## Pd2CoNiGe2 (P-4m2)
MACE-MPA-0 (machine-learned potential) results
C44: 39.13 GPa
νH: 0.385

## In2Ti6N (P4/mmm)
PET-OMat-S (machine-learned potential) results
C44: 64.58 GPa
νH: 0.327
speed of sound (longitudinal, polycrystalline): 5.534 km s⁻¹
transverse elastic wave velocity in the polycrystal: 2.808 km s⁻¹
ΘD (elastic): 369.3 K

## Hf5Mn3 (P4/mmm)
PET-OMat-S (machine-learned potential) results
C44: 21.88 GPa
νH: 0.366
speed of sound (longitudinal, polycrystalline): 3.600 km s⁻¹
transverse elastic wave velocity in the polycrystal: 1.653 km s⁻¹
ΘD (elastic): 213.8 K

## NbPSe (P4/nmm)
PET-OMat-S (machine-learned potential) results
C44: 21.80 GPa
νH: 0.241

## Ti7NbS8 (P-6m2)
PET-MAD-S 1.6 (machine-learned potential) results
C44: 106.2 GPa
νH: 0.232
speed of sound (longitudinal, polycrystalline): 6.989 km s⁻¹
transverse elastic wave velocity in the polycrystal: 4.128 km s⁻¹
ΘD (elastic): 551.8 K

## SnPb4STe4 (I4/mmm)
PET-OMAD-S (machine-learned potential) results
C44: 7.55 GPa
νH: 0.294
speed of sound (longitudinal, polycrystalline): 2.946 km s⁻¹
transverse elastic wave velocity in the polycrystal: 1.590 km s⁻¹
ΘD (elastic): 167.1 K

## Cu3Zr5 (P4/mmm)
MACE-MPA-0 (machine-learned potential) results
C44: 56.93 GPa
νH: 0.337
speed of sound (longitudinal, polycrystalline): 4.704 km s⁻¹
transverse elastic wave velocity in the polycrystal: 2.335 km s⁻¹
ΘD (elastic): 292.1 K

## CdTlSbBr6 (P312)
PET-OMAD-S (machine-learned potential) results
C44: 6.62 GPa
νH: 0.356
speed of sound (longitudinal, polycrystalline): 2.183 km s⁻¹
transverse elastic wave velocity in the polycrystal: 1.032 km s⁻¹
ΘD (elastic): 105.9 K

## ordered Mo0.5W0.5Si2 (P4/nmm)
MACE-MPA-0 (machine-learned potential) results
C44: 169.4 GPa
νH: 0.222
speed of sound (longitudinal, polycrystalline): 8.121 km s⁻¹
transverse elastic wave velocity in the polycrystal: 4.855 km s⁻¹
ΘD (elastic): 671.2 K

## Sc2PdZn (Fm-3m)
PBEsol results
C44: 51.72 GPa
νH: 0.323
speed of sound (longitudinal, polycrystalline): 5.089 km s⁻¹
transverse elastic wave velocity in the polycrystal: 2.600 km s⁻¹
ΘD (elastic): 332.5 K

## Pd2AuCuSn4 (P-3m1)
PET-OMat-S (machine-learned potential) results
C44: 37.34 GPa
νH: 0.398
speed of sound (longitudinal, polycrystalline): 3.460 km s⁻¹
transverse elastic wave velocity in the polycrystal: 1.425 km s⁻¹
ΘD (elastic): 173.9 K

## GaIn5P6 (P3m1)
GFN1-xTB (tight binding) results
C44: 21.74 GPa
νH: 0.326
HV (empirical estimate): 4.087 GPa
speed of sound (longitudinal, polycrystalline): 4.855 km s⁻¹
transverse elastic wave velocity in the polycrystal: 2.466 km s⁻¹
ΘD (elastic): 278.5 K

## AgLi8 (I4/mmm)
PET-OMAD-S (machine-learned potential) results
C44: 13.80 GPa
νH: 0.308
speed of sound (longitudinal, polycrystalline): 4.193 km s⁻¹
transverse elastic wave velocity in the polycrystal: 2.209 km s⁻¹
ΘD (elastic): 279.4 K

## TiFe4Si3 (P4/mmm)
MACE-MPA-0 (machine-learned potential) results
C44: 137.5 GPa
νH: 0.288
speed of sound (longitudinal, polycrystalline): 8.150 km s⁻¹
transverse elastic wave velocity in the polycrystal: 4.448 km s⁻¹
ΘD (elastic): 667.6 K

## Al3In3Sb4As2 (P3m1)
PET-OMat-S (machine-learned potential) results
C44: 21.30 GPa
νH: 0.279
HV (empirical estimate): 3.537 GPa
speed of sound (longitudinal, polycrystalline): 4.011 km s⁻¹
transverse elastic wave velocity in the polycrystal: 2.221 km s⁻¹
ΘD (elastic): 234.6 K

## SnCdCl6 (R-3)
SevenNet-0+D3(BJ) (machine-learned potential) results
C44: 16.97 GPa
νH: 0.286
speed of sound (longitudinal, polycrystalline): 3.732 km s⁻¹
transverse elastic wave velocity in the polycrystal: 2.042 km s⁻¹
ΘD (elastic): 232.1 K

## ordered ZnS0.25Se0.25Te0.5 (I-42m)
Stillinger-Weber (force field) results
C44: 37.47 GPa
νH: 0.324
speed of sound (longitudinal, polycrystalline): 4.909 km s⁻¹
transverse elastic wave velocity in the polycrystal: 2.507 km s⁻¹
ΘD (elastic): 286.3 K

## SnCoTa (P-62m)
PET-OMat-S (machine-learned potential) results
C44: 91.82 GPa
νH: 0.409

## Mg4SnO5 (I4)
MACE-MPA-0 (machine-learned potential) results
C44: 56.72 GPa
νH: 0.271
speed of sound (longitudinal, polycrystalline): 6.315 km s⁻¹
transverse elastic wave velocity in the polycrystal: 3.540 km s⁻¹
ΘD (elastic): 513.9 K

## ordered ZnSe0.125Te0.875 (R3m)
MACE-MPA-0 (machine-learned potential) results
C44: 18.08 GPa
νH: 0.306
speed of sound (longitudinal, polycrystalline): 3.732 km s⁻¹
transverse elastic wave velocity in the polycrystal: 1.973 km s⁻¹
ΘD (elastic): 213.5 K

## AlRuMo (P-6m2)
MACE-MPA-0 (machine-learned potential) results
C44: 21.51 GPa
νH: 0.406
speed of sound (longitudinal, polycrystalline): 6.237 km s⁻¹
transverse elastic wave velocity in the polycrystal: 2.477 km s⁻¹
ΘD (elastic): 341.0 K

## HfTi5Ga4 (P4/m)
PET-OMat-S (machine-learned potential) results
C44: 93.44 GPa
νH: 0.264
speed of sound (longitudinal, polycrystalline): 5.447 km s⁻¹
transverse elastic wave velocity in the polycrystal: 3.084 km s⁻¹
ΘD (elastic): 397.2 K

## GaFe3Mn2S8 (R-3m)
MACE-MPA-0 (machine-learned potential) results
C44: 32.50 GPa
νH: 0.260
speed of sound (longitudinal, polycrystalline): 4.858 km s⁻¹
transverse elastic wave velocity in the polycrystal: 2.767 km s⁻¹
ΘD (elastic): 356.9 K

## CrBaF6 (Fm-3m)
PBEsol results
C44: 4.84 GPa
largest single-site spin moment (m_max): 1.685 μ_B
νH: 0.348

## NiPdYBaO5 (P4mm)
PET-OMat-S (machine-learned potential) results
C44: 26.03 GPa
νH: 0.327
speed of sound (longitudinal, polycrystalline): 5.360 km s⁻¹
transverse elastic wave velocity in the polycrystal: 2.717 km s⁻¹
ΘD (elastic): 380.2 K

## RhAuSe2 (P6_3/mmc)
SevenNet-0 (machine-learned potential) results
C44: 9.34 GPa
νH: 0.418
speed of sound (longitudinal, polycrystalline): 3.612 km s⁻¹
transverse elastic wave velocity in the polycrystal: 1.356 km s⁻¹
ΘD (elastic): 160.8 K

## GaMnSbS (R3m)
PET-OMat-S (machine-learned potential) results
remark: not the ground state
C44: 15.20 GPa
νH: 0.308
speed of sound (longitudinal, polycrystalline): 4.084 km s⁻¹
transverse elastic wave velocity in the polycrystal: 2.149 km s⁻¹
ΘD (elastic): 242.0 K

## Cr4W (I4/m)
MACE-MPA-0 (machine-learned potential) results
C44: 84.16 GPa
νH: 0.319
speed of sound (longitudinal, polycrystalline): 6.285 km s⁻¹
transverse elastic wave velocity in the polycrystal: 3.241 km s⁻¹
ΘD (elastic): 461.6 K

## PdCo2PtSn2 (P3m1)
PET-OMat-S (machine-learned potential) results
C44: 21.62 GPa
νH: 0.422
speed of sound (longitudinal, polycrystalline): 3.821 km s⁻¹
transverse elastic wave velocity in the polycrystal: 1.402 km s⁻¹
ΘD (elastic): 188.6 K

## Co2Au9Mn (P4/mmm)
PET-OMat-S (machine-learned potential) results
C44: 30.21 GPa
νH: 0.425
speed of sound (longitudinal, polycrystalline): 3.098 km s⁻¹
transverse elastic wave velocity in the polycrystal: 1.118 km s⁻¹
ΘD (elastic): 147.6 K

## RuRb2F6 (P-3m1)
CHGNet 0.3.0 (machine-learned potential) results
C44: 11.28 GPa
νH: 0.307
speed of sound (longitudinal, polycrystalline): 3.053 km s⁻¹
transverse elastic wave velocity in the polycrystal: 1.611 km s⁻¹
ΘD (elastic): 207.3 K

## TaCoNi2O6 (R3)
PET-OMat-S (machine-learned potential) results
C44: 72.11 GPa
νH: 0.319
speed of sound (longitudinal, polycrystalline): 6.296 km s⁻¹
transverse elastic wave velocity in the polycrystal: 3.249 km s⁻¹
ΘD (elastic): 492.4 K